| Formula | System | Functional | Remark | Reaction energy with each species adsorbed separately [eV] |
|---|---|---|---|---|
| the reaction NHN* → N2* + H* on Ir(100) | - | rev-vdW-DF2 | not checked against measurements | -0.40 |
| Si₂H₆* decomposition to 2 SiH₃* on the acetylacetonate-covered Rh(211) surface (1.7 ligands/nm²) | 1.78 nm² cell, acac: acetylacetonate | r²SCAN+rVV10//rev-vdW-DF2 | not checked against measurements; it may split as it lands; an adsorbed state may be short-lived; the slab's lower magnetic state isn't used | -5.48 |
| HCOOH* → COOH* + H* on Mo(110) precovered with 3.6 PF₃/nm² | 1.12 nm² cell | r²SCAN+rVV10//rev-vdW-DF2 | not checked against measurements | -0.42 |
| the reaction Al(N(CH3)2)2(Me-amd)* → Al(N(CH3)2)2* + Me-amd* on Al-terminated Ni2Al3(10-11) | Me-amd: N,N'-dimethylacetamidinate | r²SCAN+rVV10//rev-vdW-DF2 | this method puts whole depositions too far uphill | -0.49 |